crystal, system, method, remark, shortest distance from the molecule's C to the surface's Ti [Å], net Bader charge of the adsorbed molecule [e]
clean TiN (100) facet, "1-hexene adsorbed, 1.16 nm² periodic slab model", r2SCAN+rVV10, crowded by its periodic images, 2.77, -0.10